At the r2SCAN+rVV10 level, the reaction [S]* + AlMe2(OiPr) → Me* + [S]AlMe(OiPr)* (AlMe2(OiPr) = isopropoxodimethylaluminium) at a full inhibitor layer of butanethiol (bound by BuSH → C4H9* + S* + ½ H2; 2.7 per nm²) on W(110) (clean surface) (supercell area of 1.48 nm²) (remark: an unconfirmed saddle) shows a reacting Al-S distance at the transition state of 2.36 Å, a reacting Al-C distance at the transition state of 2.23 Å and a reacting C-W distance at the transition state of 2.52 Å.
According to HISS, an O vacancy holding two H in amorphous In-Ga-Zn oxide (In:Ga:Zn = 5:1:3) (remark: a learned potential made the glass; not checked against measurements) has a standard deviation over sites of the lowest single-hop barrier (charge 0, H moves among the metals) of 0.69 eV.
At the HISS level, regular Al-O bond near the a-Al₂O₃/a-SiO₂ interface (0.6 Å into the amorphous Al2O3 from interface 1, total charge 0, reaction: Al-O + H2O → Al-OH + H-O) (remark: one path at one site in one model; the bonds that change differ from those named; an end point may not be fully relaxed; the path dips below its end; not checked against measurements) shows an energy of the final state relative to the neutral site alone and H2O in the gas of -0.18 eV.
According to transition-state theory on rev-vdW-DF2//r2SCAN+rVV10, tricarbonyl(trimethylenemethane)ruthenium adsorbed on a full inhibitor layer of butanal (bound by butanal → C4H8O*; 0.9 per nm²) on amorphous Si₃N₄ film surface with NH₂ and NH site densities of 4.3 and 4.3 nm⁻², respectively (surface cell area 1.16 nm², p = 10 Pa) (remark: not checked against measurements; one patch of a glass that a learned potential made; the slab has a lower form; with estimated vibrations) has a log10 of the equilibrium fractional coverage by the intact molecule, ignoring reactions (250 °C) of -8.4.
At the harmonic transition-state theory on rev-vdW-DF2 level, the bond-breaking step MoO₂Br₂* → MoOBr₂* + O* on bromine-precovered molybdenum (110), 3.6 Br nm⁻² (A = 1.12 nm²) (remark: this method missed its lab check on clean surfaces' barriers; the layer rearranges into a higher form than its reference, and a lower one may exist; may be too fast, as any rise to the separated fragments isn't counted) shows a log10 of the reaction probability per collision from the gas (300 °C, if the layer doesn't block it) of 0.0.
At the rev-vdW-DF2//r2SCAN+rVV10 level, the reaction [C4H9S]* + MoO2Cl2 → Cl* + [C4H9S]MoO2Cl at a full inhibitor layer of butanethiol (bound by BuSH → C4H9S* + H*; 0.8 per nm²) on bare amorphous HfO₂ substrate (supercell area of 1.19 nm²) (remark: not checked against measurements; one patch of a glass that a learned potential made) shows a reaction energy (from the separated reactants to the separated products) of -0.32 eV.
According to transition-state theory on rev-vdW-DF2//r2SCAN+rVV10, the reaction [C2F3O2]* + Ru(tmm)(CO)3 → [C2F3O2]Ru(tmm)(CO)2* + CO (Ru(tmm)(CO)3 = tricarbonyl(trimethylenemethane)ruthenium) at a full inhibitor layer of CF3COOH (bound by CF3COOH + OH* → C2O2F3* + H2O; 3.4 per nm²) on a-SiO₂ with an OH site density of 4.1 sites/nm² (surface cell area 1.45 nm², p = 10 Pa) (remark: not checked against measurements; one patch of a glass that a learned potential made; the slab has a lower form; with estimated vibrations) has a Arrhenius activation energy of desorption of the gaseous product (250 °C) of 0.34 eV and a log10 of the rate constant of desorption of the gaseous product in s⁻¹ (250 °C) of 11.9.
At the optB88-vdW//rev-vdW-DF2 level, COOH on Co/Si-terminated CoSi(100) (remark: the same calculation in rev-vdW-DF2 missed its lab check) shows a formation energy (against H2O(g), CH4(g) and H2(g)) of 0.90 eV.
According to r2SCAN on r2SCAN+rVV10 geometries, a surface Cu atom (bonded to 9 Cu, and to O of the adsorbate; 0.1 Å above the adsorbate-free surface's top heavy atom) beside intact adsorbed SiMe3(OMe) on bare Cu(111) slab (areal coverage of 1.14 per square nanometer) has a Bader charge of Cu (ground state) of 0.12 e and a Bader charge of Cu (with the core hole, counting its charge) of 0.61 e.
According to rev-vdW-DF2, NO* dissociation to N* and O* on the Rh(211) surface (remark: not checked against measurements) has a reaction energy (each species adsorbed separately) of -1.04 eV.
At the HSE06 on r2SCAN geometries level, an O atom (bonded to 1 In and 2 Ga; 3.97 Å from the defect) at interstitial H (charge -1; as a hydroxyl; nearest metals Zn at 2.4 Å, Ga at 2.5 Å, In at 2.5 Å, In at 3.0 Å and Ga at 3.2 Å) in In-Ga-Zn oxide (amorphous, 2:2:1 metal atomic ratio) (remark: such values missed their lab check; a learned potential made the glass; it may ionize in a larger cell; metals trap two of the electrons, and in HSE06 such forms are almost never as stable as charge +1) shows a quadrupole coupling C_Q of ¹⁷O of 6.01 MHz.
At the r2SCAN ΔSCF on r2SCAN+rVV10 geometries level, a Si atom (bonded to N and 3 C) of intact adsorbed SiMe3(NMe2) on bare Ge(100) p(2×2) surface with tilted dimers (areal coverage of 0.78 per square nanometer) (remark: its lab check passed, but had no case like this) shows a core-level Si 2p3/2 binding energy (from the vacuum level of the adsorbate-free surface, calibrated to one measured line) of 106.29 eV.